At the r²SCAN + harmonic transition-state theory level, a Ge dangling bond back-bonded to three Ge atoms near the SiO2/Ge(001) interface (0.7 Å into the Ge from interface 1, total charge 0, reaction: Ge• + HF → Ge-F + H) (remark: one path at one site in one model; the released atom ends up bonded, not free; an end point may not be fully relaxed; only H's modes are counted; no tunnelling; not checked against measurements) shows a H/D KIE for the forward step at 125 °C of 5.3, a H/D KIE for the forward step at 400 °C of 2.7, a hydrogen/deuterium rate ratio of the back reaction at 125 °C of 2.5 and a hydrogen/deuterium rate ratio of the back reaction at 400 °C of 1.8. According to r²SCAN + harmonic transition-state theory, near-interface regular oxygen atom, a-HfO2 on a-In2O3 (0.7 Å into the amorphous HfO2 from interface 2, total charge +1, reaction: O-H → H on another O, sought towards the channel's middle) (remark: one path at one site in one model; only H's modes are counted; no tunnelling; not checked against measurements) has a H/D KIE for the forward step at 125 °C of 2.7, a H/D KIE for the forward step at 400 °C of 1.9, a hydrogen/deuterium rate ratio of the back reaction at 125 °C of 3.8 and a hydrogen/deuterium rate ratio of the back reaction at 400 °C of 2.4. At the r²SCAN + harmonic transition-state theory level, a regular O atom near the interface of amorphous SiO2 on amorphous InGaZnO4 (model 2) (2.9 Å into the amorphous SiO2 from interface 1, total charge +1, reaction: O-H → H on another O, sought towards the channel's middle) (remark: one path at one site in one model; may include a change elsewhere in the stack; more than one step, with one saddle converged; only H's modes are counted, with one too many at the saddle; no tunnelling; not checked against measurements) shows a H/D KIE for the forward step at 125 °C of 0.9, a H/D KIE for the forward step at 400 °C of 0.9, a hydrogen/deuterium rate ratio of the back reaction at 125 °C of 1.1 and a hydrogen/deuterium rate ratio of the back reaction at 400 °C of 1.1. At the r²SCAN + harmonic transition-state theory level, a Si•(O₂Si) dangling bond near the Si(001)/SiO2 boundary in interface model 2 (0.9 Å into the amorphous SiO2 from interface 1, total charge 0, reaction: Si-H → bare Si + H in a nearby bond) (remark: one path at one site in one model; more than one step, with one saddle converged; only H's modes are counted, with one too many at the saddle; no tunnelling; the same calculation in HSE06 missed its lab check) shows a H/D KIE for the forward step at 125 °C of 1.5, a H/D KIE for the forward step at 400 °C of 1.2, a hydrogen/deuterium rate ratio of the back reaction at 125 °C of 1.5 and a hydrogen/deuterium rate ratio of the back reaction at 400 °C of 1.2. At the r²SCAN + harmonic transition-state theory level, a Si dangling bond (backed by two Si and one Ge, a model of the Pb1 centre) near the interface of SiO2 on Si0.75Ge0.25(001) pseudomorphic to Si (1.0 Å into the Si0.75Ge0.25 from interface 1, total charge 0, reaction: Si• + HF → Si-F + H) (remark: one path at one site in one model; a route with other bond changes is lower; an end point may not be fully relaxed; more than one step, with one saddle converged; the path dips below its start; only H's modes are counted; no tunnelling; not checked against measurements) shows a H/D KIE for the forward step at 125 °C of 7.2 and a H/D KIE for the forward step at 400 °C of 3.1. According to r²SCAN + harmonic transition-state theory, an Ga3≡N• dangling bond near the SiO2/GaN(1-100) interface (0.7 Å into the GaN from interface 2, total charge 0, reaction: N• + H2 → N-H + H) (remark: one path at one site in one model; only H's modes are counted; no tunnelling; not checked against measurements) has a H/D KIE for the forward step at 125 °C of 2.5, a H/D KIE for the forward step at 400 °C of 2.1, a hydrogen/deuterium rate ratio of the back reaction at 125 °C of 2.0 and a hydrogen/deuterium rate ratio of the back reaction at 400 °C of 1.7. According to r²SCAN + harmonic transition-state theory, a Si dangling bond back-bonded to three N atoms near the interface of Si3N4 on the polar faces of Al0.25Ga0.75N (1.0 Å into the amorphous Si3N4 from interface 2, the N face, (000-1), of Al0.25Ga0.75N against Si3N4, total charge 0, reaction: Si• + H2 → Si-H + H) (remark: one path at one site in one model; only H's modes are counted; no tunnelling; not checked against measurements) has a H/D KIE for the forward step at 125 °C of 4.9 and a H/D KIE for the forward step at 400 °C of 2.9. At the r²SCAN+rVV10 + harmonic transition-state theory level, an O vacancy near the interface of amorphous HfO2 on monolayer WS2 (1.1 Å into the amorphous HfO2 from interface 1, total charge +1, reaction: H in the O vacancy → the vacancy + H on a nearby anion) (remark: one path at one site in one model; a lower spin state wasn't relaxed; only H's modes are counted; no tunnelling; not checked against measurements) shows a H/D KIE for the forward step at 125 °C of 1.1, a H/D KIE for the forward step at 400 °C of 1.2, a hydrogen/deuterium rate ratio of the back reaction at 125 °C of 2.9 and a hydrogen/deuterium rate ratio of the back reaction at 400 °C of 2.1.